DFT results

monoclinic PbTi3O7 (P2_1/m) / G0W0 from r²SCAN (with r²SCAN's spin-orbit coupling added) / calculated E_g^dir (G0W0+SOC) 4.08 eV / calculated energy difference between the lowest direct and fundamental quasiparticle gaps (G₀W₀ including spin–orbit coupling) 0.37 eV